First-principles data

Crystal, Space group, Case, Method, Remark, Result
orthorhombic Pd₂In, Pnma, "monocrystalline with (010) top facet, current flow along [100], zero surface specularity", r2SCAN + a Boltzmann size-effect model, not checked against measurements; its bulk resistivity comes from a calculation that missed its lab check, "film resistivity ρ at t = 5 nm, T = 295 K 48.3 μΩ·cm; film resistivity ρ at t = 10 nm, T = 295 K 36.0 μΩ·cm; film resistivity ρ at t = 20 nm, T = 295 K 29.3 μΩ·cm"
MoPt2-type WPt₂, -, "monocrystalline with (101) top facet, current flow along [010], zero surface specularity", r2SCAN + a Boltzmann size-effect model, not checked against measurements; its bulk resistivity comes from a calculation that missed its lab check, "film resistivity ρ at t = 5 nm, T = 295 K 36.7 μΩ·cm; film resistivity ρ at t = 10 nm, T = 295 K 28.5 μΩ·cm; film resistivity ρ at t = 20 nm, T = 295 K 24.4 μΩ·cm"
D1a WNi₄, -, "no grain boundaries, completely diffuse surface scattering, orientation average", r2SCAN + a Boltzmann size-effect model, not checked against measurements; its bulk resistivity comes from a calculation that missed its lab check, "film resistivity ρ at t = 5 nm, T = 295 K 41.4 μΩ·cm; film resistivity ρ at t = 10 nm, T = 295 K 34.4 μΩ·cm; film resistivity ρ at t = 20 nm, T = 295 K 31.0 μΩ·cm; film resistivity ρ at t = 50 nm, T = 295 K 29.0 μΩ·cm"
orthorhombic Ta₃B₄, Immm, "(110) single crystal, in-plane transport perpendicular to [11̄0], fully diffuse surface scattering (p = 0)", r2SCAN + a Boltzmann size-effect model, not checked against measurements; its bulk resistivity comes from a calculation that missed its lab check, "film resistivity ρ at t = 5 nm, T = 295 K 22.3 μΩ·cm; film resistivity ρ at t = 10 nm, T = 295 K 17.0 μΩ·cm; film resistivity ρ at t = 20 nm, T = 295 K 14.1 μΩ·cm"
orthorhombic Nb₅B₆, Cmmm, "(001)-oriented top face, current direction [100], single-crystalline, specularity p = 0, a axis shorter than b", r2SCAN + a Boltzmann size-effect model, not checked against measurements; its bulk resistivity comes from a calculation that missed its lab check, "film resistivity ρ at t = 5 nm, T = 295 K 22.4 μΩ·cm; film resistivity ρ at t = 10 nm, T = 295 K 16.8 μΩ·cm; film resistivity ρ at t = 20 nm, T = 295 K 13.7 μΩ·cm"